First-principles data

Calculations on KTlPaBr$_6$ (P-31c) with r2SCAN+rVV10 yield a V/N of 38.9 Å³ per atom.
With r2SCAN+U, we obtain for Sr7CaMnFe7O24 (R3m) a V/N of 11.3 Å³ per atom.
Calculations on C₈H₁₀CdClN₅O₂S₂ (P2₁) with r2SCAN+rVV10 yield a V/N of 10.8 Å³ per atom.
Calculations on Cs$_6$ZnS$_4$ (P6$_3$mc) with r2SCAN+rVV10 yield a V/N of 35.9 Å³ per atom.